Calculated properties

Y2BiO2 in I4/mmm, tetragonal was studied in LAK, where its reflectivity R(λ = 589 nm) equals 1.707 %, its n at 193 nm equals 1.353 and its k (193 nm) equals 1.372.
Mg2TiVIr2Zn2 in Pmn21 (2 + 2 superlattice) was studied in PBEsol, where its reflectivity R(λ = 589 nm) equals 59.33 %, its n at 589 nm equals 2.807, its k (589 nm) equals 3.621, its n at 193 nm equals 1.315 and its k (193 nm) equals 1.994.